Computed values

| Compound | Space group | System | Method | Remark | Result |
|---|---|---|---|---|---|
| Ca₂ZrTiN₄ | P4mm | - | r²SCAN+SOC | - | hole mass (harmonic mean over directions) 0.574 m_e |
| MoS3 | Imma | -2% biaxial strain in the (001) plane | HSE | without LO-TO splitting | top optical phonon 477 cm⁻¹ |
| CaCdO₂ | P4/mmm | - | PET-OMat-S (machine-learned potential) | without LO-TO splitting | top optical phonon 373 cm⁻¹ |
| Si2C3 | I-4m2 | - | r²SCAN | without LO-TO splitting | top optical phonon 1031 cm⁻¹ |